{"formula": "PtSn4", "sg": "Ccce", "case": "+2.25% shear strain between [010] and [001]", "xc": "r2SCAN+D3(BJ)", "N(E) within ~0.2 eV of E_F [states/eV per atom]": 0.275, "E_strained − E_unstrained [meV/atom]": 1.084, "τ [GPa]": 0.592}
{"formula": "Pt3PdNi4", "sg": "Pmm2", "xc": "optPBE-vdW", "N(E) within ~0.2 eV of E_F [states/eV per atom]": 1.575, "spin polarization near the Fermi level [%]": -47.00, "largest on-site spin moment [Bohr magnetons]": 0.715}
{"formula": "Sc5CoGa4", "sg": "P4/mmm", "case": "-3% biaxial strain in the (001) plane", "xc": "MS-PBEl", "N(E) within ~0.2 eV of E_F [states/eV per atom]": 0.403, "spin polarization near the Fermi level [%]": 8.97, "largest on-site spin moment [Bohr magnetons]": 1.264}
{"formula": "W2Co3Al3", "sg": "P4mm", "case": "on the lattice of Ti2Co3Al3", "xc": "GGA-PBEsol", "N(E) within ~0.2 eV of E_F [states/eV per atom]": 0.835}